Relaxed structures from a DFT study of the ligand transfer F* + TiCl4 → Cl* + TiFCl3, which hands Cl to a top Al atom (originally bonded to 2 O and 2 F; already with 2 Cl in place of as many F) on fluorinated α-Al2O3(0001), with 10.2 F per nm²

They can include metastable forms and reference structures, such as a clean host or a free molecule. Learned potentials proposed many of the starting structures, and made any amorphous part.

A slab (Al56Cl6F26O70Ti), relaxed in r2SCAN+rVV10 with the first 42 atoms held:
159
Lattice="12.5758 0 0 -6.2879 10.891 0 0 0 30" pbc="T T F"
F 8.126 1.446 6.001
F 3.639 3.002 6.001
F -0.848 4.56 6
F 7.23 6.113 6.001
F 2.74 7.672 6
F -1.755 9.225 6
F 6.331 10.783 6
Al 0.031 0.167 7.603
Al 8.114 1.724 7.604
Al 3.624 3.28 7.603
Al -0.867 4.836 7.604
Al 7.217 6.391 7.604
Al 2.726 7.947 7.604
Al -1.766 9.503 7.603
F 8.436 0.029 8.319
F 3.944 1.584 8.319
F -0.547 3.14 8.318
F 7.538 4.697 8.318
F 3.046 6.253 8.318
F -1.445 7.808 8.318
F 6.639 9.364 8.318
O 11.106 0.622 8.385
O 1.325 1.072 8.357
O 6.614 2.178 8.385
O 9.409 2.628 8.357
O 2.123 3.734 8.385
O 4.918 4.184 8.357
O -2.368 5.29 8.385
O 0.427 5.74 8.357
O 5.716 6.846 8.385
O -4.065 7.295 8.357
O 1.225 8.402 8.385
O 4.02 8.852 8.357
O -3.267 9.957 8.384
O -0.472 10.407 8.357
Al 5.508 1.033 9.221
Al 1.017 2.589 9.221
Al 9.102 4.145 9.221
Al 4.61 5.701 9.221
Al 0.118 7.257 9.221
Al -4.372 8.813 9.221
Al 3.712 10.369 9.221
Al 2.663 0.47 9.544
Al 10.747 2.025 9.54
Al 6.253 3.579 9.548
Al 1.764 5.136 9.545
Al -2.725 6.694 9.538
Al 5.357 8.25 9.538
Al 0.865 9.806 9.544
O 4.286 0.117 10.477
O 6.81 0.53 10.495
O 9.61 0.9 10.464
O -0.201 1.666 10.466
O 2.327 2.079 10.5
O 5.115 2.457 10.485
O 7.88 3.217 10.469
O 10.407 3.632 10.484
O 0.628 4.009 10.469
O 3.393 4.773 10.479
O 5.911 5.192 10.486
O 8.715 5.566 10.456
O -1.099 6.333 10.464
O 1.423 6.748 10.485
O 4.219 7.123 10.461
O 6.982 7.894 10.455
O -3.065 8.309 10.48
O -0.273 8.679 10.466
O 2.49 9.447 10.465
O 5.015 9.861 10.484
O -4.763 10.236 10.464
Al 0.013 0.009 11.291
Al 8.105 1.564 11.299
Al 3.606 3.123 11.321
Al -0.886 4.675 11.294
Al 7.205 6.239 11.279
Al 2.71 7.788 11.287
Al -1.783 9.346 11.291
Al 5.373 1.031 11.844
Al 0.883 2.579 11.825
Al 8.974 4.141 11.816
Al 4.482 5.699 11.823
Al -0.022 7.25 11.818
Al -4.507 8.816 11.812
Al 3.577 10.366 11.816
O 8.35 0.145 12.644
O 11.148 0.515 12.62
O 9.182 2.485 12.65
O 2.17 3.622 12.634
O 7.457 4.821 12.608
O -2.307 5.171 12.61
O 0.205 5.592 12.644
O 2.966 6.367 12.641
O 5.764 6.748 12.614
O 8.286 7.167 12.618
O 1.268 8.291 12.618
O 3.793 8.71 12.64
O 6.556 9.476 12.64
O -3.223 9.851 12.626
O 1.1 0.923 12.65
O 3.886 1.7 12.725
O 6.647 2.08 12.662
O -0.627 3.244 12.658
O 4.699 4.036 12.685
O -1.535 7.904 12.651
O -0.698 10.254 12.65
Al 2.73 0.555 13.614
Al 10.799 2.124 13.577
Al 6.361 3.726 13.557
Al 1.821 5.248 13.563
Al -2.684 6.761 13.591
Al 5.422 8.349 13.565
Al 0.937 9.897 13.558
Al 12.454 0.004 13.878
Al 7.94 1.562 13.91
Al 3.437 3.116 13.938
Al -1.02 4.671 13.889
Al 7.097 6.255 13.867
Al 2.576 7.781 13.879
Al -1.931 9.304 13.872
O 6.867 0.383 14.737
O 2.302 1.963 14.733
O 7.69 3.116 14.745
O 3.14 4.672 14.746
O 5.979 5.13 14.706
F 8.666 5.694 14.66
O 1.46 6.651 14.719
O 6.761 7.756 14.75
O -3.034 8.18 14.731
O 2.269 9.29 14.749
O 5.06 9.751 14.718
F 9.521 0.991 14.795
O -0.46 1.504 14.765
O 10.461 3.537 14.754
F 0.537 4.119 14.819
O -1.319 6.183 14.759
F 4.142 7.243 14.796
F -0.36 8.776 14.815
F -4.848 10.342 14.805
O -2.232 10.792 14.787
Al 0.815 2.423 15.519
Al 4.466 5.549 15.487
Al -0.033 7.087 15.516
Al -4.524 8.646 15.515
Al 3.563 10.188 15.502
Al 8.99 3.874 15.649
Al 5.419 0.48 15.731
Cl 4.982 2.66 15.731
F 8.854 5.033 16.93
F 0.775 2.664 17.133
F 4.456 5.798 17.1
F -0.034 7.267 17.136
F -4.548 8.912 17.123
F 3.58 10.37 17.121
Cl 9.148 2.423 17.442
Cl -0.663 10.709 17.683
Ti 8.87 4.311 18.914
Cl 6.898 5.167 19.155
Cl -2.123 5.732 19.307
Cl 9.005 2.979 20.626

A slab (Al56Cl6F26O70Ti), relaxed in r2SCAN+rVV10 with the first 42 atoms held:
159
Lattice="12.5758 0 0 -6.2879 10.891 0 0 0 30" pbc="T T F"
F 8.126 1.446 6.001
F 3.639 3.002 6.001
F -0.848 4.56 6
F 7.23 6.113 6.001
F 2.74 7.672 6
F -1.755 9.225 6
F 6.331 10.783 6
Al 0.031 0.167 7.603
Al 8.114 1.724 7.604
Al 3.624 3.28 7.603
Al -0.867 4.836 7.604
Al 7.217 6.391 7.604
Al 2.726 7.947 7.604
Al -1.766 9.503 7.603
F 8.436 0.029 8.319
F 3.944 1.584 8.319
F -0.547 3.14 8.318
F 7.538 4.697 8.318
F 3.046 6.253 8.318
F -1.445 7.808 8.318
F 6.639 9.364 8.318
O 11.106 0.622 8.385
O 1.325 1.072 8.357
O 6.614 2.178 8.385
O 9.409 2.628 8.357
O 2.123 3.734 8.385
O 4.918 4.184 8.357
O -2.368 5.29 8.385
O 0.427 5.74 8.357
O 5.716 6.846 8.385
O -4.065 7.295 8.357
O 1.225 8.402 8.385
O 4.02 8.852 8.357
O -3.267 9.957 8.384
O -0.472 10.407 8.357
Al 5.508 1.033 9.221
Al 1.017 2.589 9.221
Al 9.102 4.145 9.221
Al 4.61 5.701 9.221
Al 0.118 7.257 9.221
Al -4.372 8.813 9.221
Al 3.712 10.369 9.221
Al 2.663 0.47 9.545
Al 10.747 2.025 9.54
Al 6.253 3.579 9.548
Al 1.764 5.136 9.545
Al -2.725 6.694 9.538
Al 5.357 8.25 9.538
Al 0.865 9.806 9.544
O 4.286 0.117 10.477
O 6.81 0.53 10.495
O 9.61 0.9 10.464
O -0.201 1.665 10.466
O 2.327 2.079 10.5
O 5.115 2.457 10.485
O 7.88 3.216 10.469
O 10.407 3.633 10.484
O 0.628 4.009 10.469
O 3.393 4.773 10.479
O 5.911 5.192 10.486
O 8.716 5.566 10.456
O -1.099 6.333 10.464
O 1.423 6.748 10.484
O 4.219 7.123 10.461
O 6.982 7.894 10.455
O -3.065 8.309 10.48
O -0.273 8.679 10.466
O 2.49 9.447 10.465
O 5.015 9.861 10.484
O -4.763 10.236 10.464
Al 0.013 0.009 11.292
Al 8.105 1.564 11.299
Al 3.606 3.123 11.321
Al -0.886 4.675 11.294
Al 7.205 6.239 11.278
Al 2.709 7.789 11.287
Al -1.783 9.346 11.291
Al 5.373 1.031 11.844
Al 0.883 2.578 11.825
Al 8.974 4.14 11.816
Al 4.482 5.699 11.822
Al -0.023 7.25 11.819
Al -4.507 8.816 11.812
Al 3.577 10.366 11.816
O 8.35 0.145 12.644
O 11.148 0.515 12.621
O 9.183 2.485 12.65
O 2.171 3.622 12.634
O 7.457 4.822 12.606
O -2.308 5.171 12.611
O 0.204 5.592 12.643
O 2.966 6.367 12.641
O 5.763 6.748 12.614
O 8.286 7.167 12.618
O 1.268 8.291 12.618
O 3.792 8.71 12.64
O 6.556 9.476 12.641
O -3.223 9.85 12.626
O 1.1 0.923 12.651
O 3.886 1.7 12.725
O 6.647 2.081 12.662
O -0.627 3.243 12.658
O 4.699 4.036 12.684
O -1.536 7.903 12.65
O -0.698 10.254 12.65
Al 2.731 0.555 13.614
Al 10.799 2.122 13.577
Al 6.361 3.727 13.555
Al 1.821 5.248 13.563
Al -2.684 6.761 13.591
Al 5.422 8.35 13.566
Al 0.937 9.897 13.558
Al 12.454 0.003 13.88
Al 7.94 1.564 13.91
Al 3.438 3.117 13.938
Al -1.021 4.669 13.889
Al 7.096 6.255 13.866
Al 2.575 7.781 13.878
Al -1.931 9.304 13.872
O 6.867 0.385 14.738
O 2.303 1.964 14.733
O 7.691 3.121 14.741
O 3.141 4.672 14.746
O 5.978 5.13 14.706
F 8.662 5.693 14.661
O 1.46 6.651 14.719
O 6.761 7.756 14.75
O -3.034 8.18 14.731
O 2.269 9.29 14.75
O 5.06 9.751 14.719
F 9.521 0.992 14.795
O -0.458 1.504 14.766
O 10.463 3.533 14.756
F 0.538 4.121 14.815
O -1.319 6.182 14.759
F 4.141 7.243 14.796
F -0.36 8.775 14.814
F -4.848 10.341 14.807
O -2.232 10.792 14.786
Al 0.816 2.425 15.519
Al 4.466 5.551 15.486
Al -0.034 7.086 15.516
Al -4.523 8.645 15.516
Al 3.562 10.189 15.502
Al 8.992 3.876 15.647
Al 5.419 0.479 15.731
Cl 4.983 2.66 15.733
F 8.934 5.044 16.926
F 0.777 2.679 17.13
F 4.462 5.804 17.099
F -0.031 7.268 17.136
F -4.547 8.899 17.127
F 3.574 10.375 17.122
Cl 9.071 2.421 17.445
Cl -0.673 10.694 17.68
Ti 8.905 4.328 18.911
Cl 7.007 5.344 19.144
Cl -1.978 5.614 19.304
Cl 8.926 2.992 20.625

A slab (Al56Cl3F25O70), relaxed in r2SCAN+rVV10 with the first 42 atoms held:
154
Lattice="12.5758 0 0 -6.2879 10.891 0 0 0 30" pbc="T T F"
F 8.126 1.446 6.001
F 3.639 3.002 6.001
F -0.848 4.56 6
F 7.23 6.113 6.001
F 2.74 7.672 6
F -1.755 9.225 6
F 6.331 10.783 6
Al 0.031 0.167 7.603
Al 8.114 1.724 7.604
Al 3.624 3.28 7.603
Al -0.867 4.836 7.604
Al 7.217 6.391 7.604
Al 2.726 7.947 7.604
Al -1.766 9.503 7.603
F 8.436 0.029 8.319
F 3.944 1.584 8.319
F -0.547 3.14 8.318
F 7.538 4.697 8.318
F 3.046 6.253 8.318
F -1.445 7.808 8.318
F 6.639 9.364 8.318
O 11.106 0.622 8.385
O 1.325 1.072 8.357
O 6.614 2.178 8.385
O 9.409 2.628 8.357
O 2.123 3.734 8.385
O 4.918 4.184 8.357
O -2.368 5.29 8.385
O 0.427 5.74 8.357
O 5.716 6.846 8.385
O -4.065 7.295 8.357
O 1.225 8.402 8.385
O 4.02 8.852 8.357
O -3.267 9.957 8.384
O -0.472 10.407 8.357
Al 5.508 1.033 9.221
Al 1.017 2.589 9.221
Al 9.102 4.145 9.221
Al 4.61 5.701 9.221
Al 0.118 7.257 9.221
Al -4.372 8.813 9.221
Al 3.712 10.369 9.221
Al 2.662 0.47 9.545
Al 10.747 2.024 9.54
Al 6.252 3.578 9.548
Al 1.765 5.136 9.544
Al -2.726 6.694 9.538
Al 5.357 8.25 9.54
Al 0.866 9.806 9.543
O 4.285 0.116 10.475
O 6.81 0.529 10.492
O 9.609 0.899 10.463
O -0.202 1.666 10.464
O 2.326 2.079 10.498
O 5.114 2.456 10.482
O 7.878 3.22 10.469
O 10.406 3.636 10.484
O 0.629 4.009 10.466
O 3.394 4.774 10.477
O 5.913 5.191 10.49
O 8.714 5.567 10.46
O -1.1 6.332 10.464
O 1.424 6.748 10.485
O 4.22 7.122 10.461
O 6.985 7.891 10.462
O -3.067 8.306 10.483
O -0.272 8.679 10.464
O 2.491 9.446 10.464
O 5.016 9.86 10.484
O -4.764 10.235 10.464
Al 0.013 0.01 11.293
Al 8.103 1.564 11.298
Al 3.605 3.123 11.321
Al -0.882 4.674 11.291
Al 7.204 6.237 11.284
Al 2.711 7.789 11.289
Al -1.783 9.347 11.288
Al 5.371 1.031 11.843
Al 0.884 2.578 11.824
Al 8.973 4.139 11.812
Al 4.48 5.699 11.824
Al -0.016 7.252 11.815
Al -4.51 8.814 11.817
Al 3.576 10.366 11.817
O 8.348 0.143 12.643
O 11.147 0.516 12.619
O 1.098 0.923 12.647
O 9.181 2.484 12.639
O -0.629 3.246 12.648
O 2.17 3.624 12.63
O 7.468 4.823 12.632
O -2.32 5.177 12.622
O 0.202 5.594 12.64
O 2.966 6.368 12.64
O 5.764 6.75 12.616
O 8.289 7.158 12.639
O -1.53 7.908 12.643
O 1.27 8.292 12.618
O 3.793 8.71 12.64
O 6.553 9.475 12.645
O -3.224 9.848 12.624
O -0.699 10.254 12.646
O 3.883 1.701 12.719
O 6.646 2.077 12.654
O 4.7 4.036 12.681
Al 2.727 0.557 13.612
Al 10.796 2.123 13.571
Al 6.352 3.717 13.56
Al 1.822 5.25 13.563
Al -2.663 6.779 13.574
Al 5.415 8.356 13.575
Al 0.937 9.895 13.562
Al 12.449 0.008 13.883
Al 7.938 1.553 13.906
Al 3.436 3.116 13.938
Al -1.014 4.668 13.884
Al 7.078 6.261 13.873
Al 2.577 7.784 13.884
Al -1.928 9.311 13.871
O 6.86 0.38 14.735
O 2.298 1.965 14.725
O 7.686 3.1 14.734
O 10.454 3.532 14.731
O 3.14 4.673 14.742
O 5.973 5.129 14.707
O 1.456 6.653 14.717
O -3.032 8.177 14.725
O 2.275 9.297 14.749
O 5.048 9.761 14.723
F 9.516 1.01 14.792
O -0.457 1.513 14.761
F 0.536 4.124 14.808
F 8.64 5.688 14.789
O -1.324 6.181 14.755
F 4.144 7.242 14.793
O 6.762 7.763 14.755
F -0.359 8.772 14.805
F -4.848 10.346 14.8
O -2.237 10.795 14.78
Al 0.818 2.427 15.524
Al 8.962 3.999 15.508
Al 4.462 5.545 15.497
Al -0.035 7.082 15.523
Al -4.518 8.655 15.518
Al 3.555 10.204 15.531
Al 5.413 0.475 15.735
Cl 4.984 2.66 15.714
F 0.814 2.702 17.129
F 8.915 4.269 17.113
F 4.453 5.806 17.104
F -0.036 7.281 17.137
F -4.533 8.934 17.12
Cl 3.538 10.511 17.568
Cl -0.714 10.666 17.671
